{"compound": "Cu2LaSi2", "space_group": "#139", "system": "monocrystalline, zero surface specularity, mean over crystallographic orientations", "method": "r2SCAN with spin–orbit coupling + a Boltzmann size-effect model", "remark": "not checked against measurements; its bulk resistivity comes from a calculation that missed its lab check", "295 K resistivity of a 5 nm-thick film [micro-ohm cm]": 27.1, "295 K resistivity of a 10 nm-thick film [micro-ohm cm]": 20.2, "295 K resistivity of a 20 nm-thick film [micro-ohm cm]": 16.5, "295 K resistivity of a 50 nm-thick film [micro-ohm cm]": 14.2}
{"compound": "Ta3B4", "space_group": "#71", "system": "(011) single crystal, transport along [100], fully diffuse surface scattering (p = 0)", "method": "r2SCAN + a Boltzmann size-effect model", "remark": "not checked against measurements; its bulk resistivity comes from a calculation that missed its lab check", "295 K resistivity of a 5 nm-thick film [micro-ohm cm]": 17.5, "295 K resistivity of a 10 nm-thick film [micro-ohm cm]": 12.6, "295 K resistivity of a 20 nm-thick film [micro-ohm cm]": 9.99}
{"compound": "Lu2Ni2In", "space_group": "Cmmm", "system": "(011) top surface, current in that plane and perpendicular to [100], single crystal with fully diffuse surfaces, with the a axis shorter than b", "method": "r2SCAN + a Boltzmann size-effect model", "remark": "not checked against measurements; its bulk resistivity comes from a calculation that missed its lab check", "295 K resistivity of a 5 nm-thick film [micro-ohm cm]": 56.6, "295 K resistivity of a 10 nm-thick film [micro-ohm cm]": 45.1, "295 K resistivity of a 20 nm-thick film [micro-ohm cm]": 38.9}
{"compound": "Nb5B6", "space_group": "#65", "system": "top-surface normal (100), J in the surface plane, J ⊥ [001], single crystal, p = 0, b > a setting", "method": "r2SCAN + a Boltzmann size-effect model", "remark": "not checked against measurements; its bulk resistivity comes from a calculation that missed its lab check", "295 K resistivity of a 5 nm-thick film [micro-ohm cm]": 22.5, "295 K resistivity of a 10 nm-thick film [micro-ohm cm]": 17.4, "295 K resistivity of a 20 nm-thick film [micro-ohm cm]": 14.7}